Simulation summary

A free-standing 2D crystal of In₂SiS₂Se (P1̄, no. 2) (2 layers) was studied in LDA, where its VBM depth below vacuum equals 4.78 eV. Within MS-B86bl, Mg₄La₃Sc (P4/mmm, no. 123) (remark: doubtful: it includes the strain energy of another functional's geometry) is found to have a heat of formation of -0.08 eV per atom. A (101)-oriented slab of Fe₈N (about 8 Å thick, with Al for the outermost Fe) was studied in GGA-PBEsol, where its mean density of states in a window of roughly ±0.2 eV centred on E_F equals 0.794 states/eV per atom, its spin polarisation near the Fermi level equals -6.07 % and its largest local magnetic moment (spin contribution) equals 2.830 Bohr magnetons. Within rVV10, a free-standing 2D crystal of Ta₃WSe₈ (Cm, no. 8) (1 layer) is found to have a cleavage energy E_cl of 0.47 J/m². Within rVV10, a sheet of InGaSTe (R3m) (2 layers) (remark: doubtful) is found to have a conduction band minimum below the vacuum level of 5.46 eV. The (101̄1) surface plane of Co₂NiCu₂ (R3̄m, no. 166) (4.3 Å film) was studied in vdW-DF2, where its calculated VBM–CBM gap equals 0.00 eV. Within r²SCAN+rVV10, Zn substituting for Cu in spinel GeCu2O4 (I41/amd) (1 in 8) (remark: not the ground state) is found to have a calculated maximum gap around the Fermi energy of 0.793 eV and a calculated HOMO-LUMO gap of 0.793 eV. The (100) surface of ScPtIn2 (I4/mmm) (6.7 Å film) was studied in GGA-PBEsol, where its work function φ equals 4.13 eV. I_Se (site 2 of 3) in monoclinic As₂Se₃ (1 in 24) was studied in r²SCAN+D3(BJ), where its total spin moment m_s of the cell equals 1 Bohr magnetons and its largest local magnetic moment (spin contribution) equals 0.333 Bohr magnetons. A neutral vanadium-on-Ga antisite defect in VNiGa (P6₃/mmc, no. 194) (36-atom cell) was studied in GGA-PBEsol, where its mean density of states in a window of roughly ±0.4 eV centred on E_F equals 1.002 states/eV per atom, its spin polarisation near the Fermi level equals 0.71 %, its total spin moment m_s of the cell equals 0.259 Bohr magnetons and its largest local magnetic moment (spin contribution) equals 0.437 Bohr magnetons. Within GGA-PBEsol, the (001) surface plane of RuIrCu (P4/nmm, no. 129) (10.8 Å film) is found to have a mean density of states in a window of roughly ±0.2 eV centred on E_F of 1.010 states/eV per atom. Sr₃Au₂Ge₂ (C2/m, no. 12) was studied in PET-OMAD-S (machine-learned potential), where its lowest zone-center optical phonon frequency (negative if imaginary) equals 63.83 cm^-1. Eu_K in rhombohedral KNbO₃ (1 in 9) was studied in r²SCAN (remark: doubtful: it includes the strain energy of another functional's geometry), where its substitutional energy equals -2.42 eV. Within PET-MAD-S 1.6 (machine-learned potential), Au₂Ag₈Zn (C2/m, no. 12) is found to have a heat of formation of -0.03 eV per atom. Within GGA-PBEsol, the (100) surface plane of Y₂IrSi₂ (P4/mbm, no. 127) (9.7 Å film) is found to have a work function φ of 3.37 eV. Within HSE, neutral V_O in TlCoB₂O₆ (R3̄, no. 148) (30-atom cell, from the pure elements) (remark: doubtful: it includes the strain energy of another functional's geometry) is found to have a formation energy E_f of 2.47 eV. The (010) surface plane of V₅Ru₆Zn (Cmmm, no. 65) (12.6 Å film) was studied in SG4 (remark: doubtful: it includes the strain energy of another functional's geometry), where its surface formation energy equals 3.08 J/m². Within GGA-PBEsol, Zn_Ga (8-fold site) in Au₈Ga₃Sn₂ (C2/m, no. 12) (1 in 6) is found to have a substitutional energy of 0.16 eV. The (101) surface plane of Tl₂MnCl₂Br₄ (I4/mmm, no. 139) (5.7 Å film) was studied in HSE, where its conduction band minimum below the vacuum level equals 5.89 eV. The (010) surface plane of ZrCoSi (Pnma, no. 62) (3.8 Å film) was studied in HSE (remark: doubtful: it includes the strain energy of another functional's geometry), where its surface formation energy equals 2.53 J/m². The (010) surface plane of FeN₂ (Pnnm, no. 58) (11.4 Å film) was studied in MACE-MPA-0 (machine-learned potential), where its surface formation energy equals 1.17 J/m². Within GGA-PBEsol, Pd substituting for Ni in CuAl2-type Ta2Ni (I4/mcm) (1 in 8) is found to have a substitutional energy of 0.45 eV. Within r²SCAN+SOC, W_Ti in TiNb₂Pt (P4₂/mmc, no. 131) (1 in 8) is found to have a mean density of states in a window of roughly ±0.4 eV centred on E_F of 0.847 states/eV per atom. A (100)-oriented slab of Mg₃Hf₂TiN₆ (about 13 Å thick (on the ordered crystal's own axes), with Zn for the outermost Mg) was studied in GGA-PBEsol, where its calculated VBM–CBM gap equals 0.78 eV. Within HSE, neutral V_Al (site 3 of 3) in La₂Au₃GaAl₄ (P4̄m2, no. 115) (30-atom cell) is found to have a mean density of states in a window of roughly ±0.4 eV centred on E_F of 0.420 states/eV per atom. Within optPBE-vdW, Na substituting for Zr in Co2ZrSi2 (I4/mmm) (1 in 5) is found to have a mean density of states in a window of roughly ±0.4 eV centred on E_F of 0.573 states/eV per atom. Within HSE, the (110) surface of Ti2CrZn (P4/mmm) (10.8 Å film) is found to have a mean density of states in a window of roughly ±0.2 eV centred on E_F of 0.790 states/eV per atom. Within rev-vdW-DF2, Lu_Nb in Nb₄O₅ (P4₂/nmc, no. 137) (1 in 16) is found to have a mean density of states in a window of roughly ±0.4 eV centred on E_F of 0.319 states/eV per atom. Ge substituting for Al (site 3 of 3) in Ca2MgAu3Al4 (C222) (1 in 12) was studied in GGA-PBEsol (remark: doubtful: it relaxed to a cell whose proportions differ from the given one's by over 8%), where its mean density of states in a window of roughly ±0.4 eV centred on E_F equals 0.491 states/eV per atom. Within PET-OMat-S (machine-learned potential), LiScAuAl (F4̄3m, no. 216) is found to have a bulk modulus of 92 GPa. Within r²SCAN+SOC, the (100) surface of Ta9Nb2 (C2/m) (7.7 Å film) is found to have a work function φ of 3.90 eV. Within vdW-DF, Ba₂CaCdTi₂Se₈ (Pm, no. 6) (remark: doubtful: it includes the strain energy of another functional's geometry) is found to have a heat of formation of -1.52 eV per atom.